| crystal | symmetry | system | theory | result |
|---|---|---|---|---|
| ScVAl2Sb2 | F222 | - | LAK | density of states within about 0.4 eV of the Fermi energy 0.521 states/eV per atom |
| Ag9InGaBi | P3 | - | DFT-PBE | density of states within about 0.4 eV of the Fermi energy 0.308 states/eV per atom |
| ordered Hf0.5Ti0.5Si2 | F222 | neutral carbon interstitial defect, 36-atom cell | DFT-PBEsol | density of states within about 0.4 eV of the Fermi energy 0.298 states/eV per atom |
| HfSeTe | - | Sb substituting for Se in a sheet, 8.33% Sb | DFT-PBEsol | density of states within about 0.4 eV of the Fermi energy 0.202 states/eV per atom |
| MgHf | R-3m | neutral hafnium-site vacancy, 32-atom cell | DFT-PBEsol | density of states within about 0.4 eV of the Fermi energy 0.804 states/eV per atom |
| ordered Hf0.5Ti0.5W2 | F-43m | - | DFT-r2SCAN | density of states within about 0.4 eV of the Fermi energy 0.441 states/eV per atom |
| TiNbAl6 | C2/m | neutral aluminum-site vacancy (next to 8 Al, 1 Nb and 3 Ti), 24-atom cell | PW91 | density of states within about 0.4 eV of the Fermi energy 0.498 states/eV per atom |
| Ta2Si3C5 | R3m | gallium on the silicon site (site 3 of 3), 11.1% Ga | DFT-PBEsol | density of states within about 0.4 eV of the Fermi energy 0.295 states/eV per atom |
| ZrWS4 | Pc | Sb substituting for S (next to 5 S, 2 W and 2 Zr), 6.25% Sb | SCAN | density of states within about 0.4 eV of the Fermi energy 0.409 states/eV per atom |
| Sn4Si4C5Ge3 | Pm | nitrogen on the carbon site (next to 2 Si and 2 Sn), 1 in 10 | DFT-r2SCAN | density of states within about 0.4 eV of the Fermi energy 0.115 states/eV per atom |
| VTaO4 | F222 | - | SCAN | density of states within about 0.4 eV of the Fermi energy 0.194 states/eV per atom; spin polarization P close to the Fermi level 95.77 %; largest local magnetic moment (spin contribution) 1.860 μ_B |
| Mg5Pb | P-62m | zinc on the magnesium site (next to 10 Mg and 2 Pb), 1 in 30 | DFT-PBEsol | density of states within about 0.4 eV of the Fermi energy 0.418 states/eV per atom |
| TaNbP2 | P-6m2 | V substituting for Ta, 1 in 9 | rSCAN | density of states within about 0.4 eV of the Fermi energy 0.229 states/eV per atom |
| WSiGe | Cmmm | tin on the germanium site, 25% Sn | DFT (LDA) | density of states within about 0.4 eV of the Fermi energy 0.199 states/eV per atom |
| Ru2CoNiAl4 | R-3m | molybdenum on the ruthenium site, 1 in 8 | DFT-PBEsol | density of states within about 0.4 eV of the Fermi energy 0.384 states/eV per atom |
| Au2ZnSnTe4 | I-42m | bismuth on the tin site, 1 in 4 | optB88-vdW | density of states within about 0.4 eV of the Fermi energy 0.295 states/eV per atom |
| rutile IrO2 | - | neutral iridium-site vacancy, 24-atom cell | DFT-r2SCAN | density of states within about 0.4 eV of the Fermi energy 0.534 states/eV per atom |
| HfZrCN | R3m | oxygen on the nitrogen site, 14.3% O | DFT-r2SCAN | density of states within about 0.4 eV of the Fermi energy 0.230 states/eV per atom |
| PdPtTe2 | R3m | neutral palladium self-interstitial, 28-atom cell | DFT (LDA) | density of states within about 0.4 eV of the Fermi energy 0.486 states/eV per atom |
| TaW2Si6 | C2/m | Hf substituting for Ta, 1 in 5 | DFT-PBEsol | density of states within about 0.4 eV of the Fermi energy 0.227 states/eV per atom |
| β-BaZn2As2 | - | - | DFT-PBE | density of states within about 0.4 eV of the Fermi energy 0.062 states/eV per atom |
| ordered Zr0.5Ti0.5N | P-6m2 | neutral nitrogen-site vacancy, 36-atom cell | optB88-vdW | density of states within about 0.4 eV of the Fermi energy 0.339 states/eV per atom |
| TiTa3Mo4 | Cmm2 | hafnium on the molybdenum site (site 4 of 4), 25% Hf | DFT (LDA) | density of states within about 0.4 eV of the Fermi energy 1.057 states/eV per atom |
| Sr5Si2Se | P4/mmm | La substituting for Sr (4-fold site), 20% La | r2SCAN+rVV10 | density of states within about 0.4 eV of the Fermi energy 0.569 states/eV per atom |